Simulation summary

- Ir(hfac)(CO)2* → Ir(hfac)(CO)* + CO* on Ir(211) + 2.2 B/nm², 1.82 nm² cell, hfac: hexafluoroacetylacetonate: harmonic transition-state theory on RPBE//rev-vdW-DF2 (remark: may be too fast, as any rise to the separated fragments isn't counted) log10 of the forward rate constant in s⁻¹ at 200 °C 8.7, log10 of the forward rate constant in s⁻¹ at 300 °C 9.4, log10 of the forward rate constant in s⁻¹ at 400 °C 9.9, reactive sticking coefficient at 300 °C (log10) 0.0
- the aqueous cleavage of the Si-H bond of SiH(GeH3)2-H (a cluster model of SiGe) by NH2O⁻, 3 further explicit waters, etchant at 1 mol/L, associative path: PBE0-D3(BJ)/SMD//B3LYP-D4 (remark: this method missed its lab check) ΔG of the reactant complex vs. separated reactants (25 °C) 28.6 kJ/mol, ΔGIM relative to the sum of the isolated reactants (adduct intermediate, T = 25 °C) 6.0 kJ/mol, free energy of the second transition state (Si–H bond breaking with 2 hydrogen transfers) with respect to the isolated reactants at 25 °C 73.8 kJ/mol, Gibbs energy ΔG of the post-reactive complex relative to the reactants at infinite separation (25 °C) -37.1 kJ/mol
- α-cristobalite SiO2(101) surface with 4.9 single silanol groups per nm², band of the C-C stretch of CH3 bonded to C (mixed with the symmetric N-C stretch of CH2 bonded to C and N; rock of CH3 bonded to C; the higher in wavenumber of 2 such; 5 modes per cell) at the reacting site after the step O-H* + Hf(NEt2)4 → O-Hf(NEt2)3* + HNEt2, simulation cell of 1.6 nm²: rev-vdW-DF2 (remark: not checked against measurements; the product may have lower forms) IR band intensity per simulation cell (electric field along the surface normal) 300 km/mol
- amorphous multicomponent oxide with In, Ga and Zn cations in a mole ratio of 1:3:6, O atom (neighbours Ga at 1.86 Å (which has 4 O), Ga at 1.89 Å (4 O), In at 2.17 Å (7 O); 3.36 Å from the defect) at an O vacancy (charge +2; the missing O was bonded to 1 Ga and 2 Zn; nearest metals Zn at 2.3 Å, Zn at 2.4 Å, Zn at 2.9 Å, Ga at 3.0 Å and Ga at 3.1 Å): r2SCAN with half a core hole (remark: such values missed their lab check; a learned potential made the glass; includes a lasting rearrangement of the glass) O K-edge NEXAFS onset shift referenced to the same atom without the defect 0.31 eV, change in oxygen K-edge X-ray absorption centroid energy from that of the same atom without the defect -0.31 eV
- Sb/Zr(0001) (single adatom): PBEsol (remark: not checked against measurements) adsorption energy referenced to the isolated gas-phase atom (negative if bound) -4.824 eV
- a single Au adatom on Rh(110): PBEsol (remark: the same calculation in r2SCAN+rVV10 missed its lab check on barriers) activation energy for adatom hopping along the easiest direction 0.615 eV, adatom migration barrier for hopping in the second most favourable direction 1.164 eV, activation energy for adatom exchange with a surface atom 1.076 eV
- amorphous In-Zn oxide (In:Zn = 1:1), Zn atom (bonded to 4 O; 2.69 Å from the defect) at an O vacancy (charge +2; the missing O was bonded to 2 In and 2 Zn; nearest metals In at 2.4 Å, In at 2.7 Å, Zn at 2.7 Å, Zn at 2.7 Å and Zn at 2.7 Å): LAK on r2SCAN geometries (remark: such values missed their lab check; a learned potential made the glass) C_Q(⁶⁷Zn) 25.3 MHz
- ZrHfO4 in Pc, S atom occupying an O lattice site (SO), 1Hf+2Zr-coordinated O site (mean 2.11 Å), net spin polarization 0 μB in the 0 charge state and 1 μB in the -1 charge state, 0 state taken in its metastable configuration: DD-r2SCAN + one-dimensional multiphonon theory with HSE06 coupling (remark: from an extrapolated curve; near or past the s-wave limit, so it only shows fast capture; such values missed their lab check badly, and real capture can be far faster) direct multiphonon electron capture cross-section at 300 K, charge state 0 8.9e-14 cm²
- complexation equilibrium [Ge(H2O)4]²⁺ + C2H4NO2⁻ ⇌ [Ge(C2H5NO2)(OH)(H2O)]⁺ + 2 H2O in water, ligand, in any protonation state: glycinate: r2SCAN-D4/SMD//B3LYP-D4 with no outer waters (remark: the same calculation in ωB97M-V/SMD missed its lab check; the method's mean absolute error on like measurements is 10.1 log units) binding constant expressed as log10 K at 25 °C 28.0
- Cl_O in the TiN(001)/m-HfO2(010)/TiN(001) stack with 3.7 excess O per nm², interface #1, 10.2 Å from the electrode's outermost atomic layer, in the monoclinic phase of HfO2, CN = 3 (Hf), 9.4×10¹³/cm²: LAK (remark: one site in one model; includes a wider rearrangement of the stack; not checked against measurements) E_form (EF = electrode Fermi level, μ referenced to molecular Cl2 and O2) 4.93 eV
- wurtzite BeO doped with 33.3% Zn on the cation sites, stress-free, single Be32Zn16O48 special quasirandom structure, lowest-barrier path found without constraints for polarization reversal in 48 formula units: r2SCAN+rVV10 (remark: not checked against measurements) ferroelectric switching barrier 42.2 meV per formula unit
- AlV2C in P63/mmc, vacancy-assisted Ag migration, substitutional on the Al site, paired with V_Al: HSE06 on r2SCAN geometries (remark: not checked against measurements; a hybrid on so coarse a k-mesh is unreliable in a metal; activation energies built on it missed their lab check) migration energy in the (001) plane 0.78 eV
- uncovered (0001) face of ruthenium, C atom (bonded to H and 2 C, and to Ru of the surface; one of 4 alike) of intact adsorbed CpH, coverage = 0.99/nm2: r2SCAN ΔSCF on r2SCAN+rVV10 geometries (remark: not checked against measurements) core-level C 1s binding-energy shift (relative to C bonded to H and 2 C in gaseous CpH, a mean over 4 such atoms, after adding the adsorbate-free surface's work function) -1.13 eV, initial-state part of the C 1s shift (relative to C bonded to H and 2 C in gaseous CpH, a mean over 4 such atoms, after adding the adsorbate-free surface's work function) 1.86 eV, final-state (screening) part of the C 1s shift (relative to C bonded to H and 2 C in gaseous CpH, a mean over 4 such atoms, after adding the adsorbate-free surface's work function) -2.99 eV
- clean AlN(10-10) surface, ordered monolayer of the phosphonic acid C7H9O3P (R-PO(OH)2 → RPO3H* + H*, R = benzyl, H* on a surface anion): BEEF-vdW on rev-vdW-DF2 geometries (remark: this kind of calculation missed its lab check; at one density or more, protons moved, so the layer isn't quite the equation's product; at one density or more, the molecules pull a cation off the surface, and may etch it) most stable coverage by energy per molecule (among 2.59, 3.24 and 4.32) 3.24 molecules/nm²
- Zn/W co-doped rocksalt GaN with 25% Zn and 8.33% W on the cation sites, fully relaxed, single Ga32Zn12W4N48 SQS: r2SCAN+rVV10 effective number of nearest neighbors of Ga 5.7, d_mean(Ga), bond length 2.102 Å, effective number of nearest neighbors of Zn 5.8, d_mean(Zn), bond length 2.189 Å, effective number of nearest neighbors of W 4.8, d_mean(W), bond length 1.977 Å
- gas-phase reaction of Rh(C2H4)2(acac) with Si2H6 to give Rh(C2H4)2(SiH3)2(acac), acac: acetylacetonate: ωB97M-V//ωB97X-D3(BJ) quantum tunnelling correction factor at 100 °C from the Eckart model for the highest transition state 1, quantum tunnelling correction factor at 200 °C from the Eckart model for the highest transition state 1, quantum tunnelling correction factor at 300 °C from the Eckart model for the highest transition state 1, quantum tunnelling correction factor at 400 °C from the Eckart model for the highest transition state 1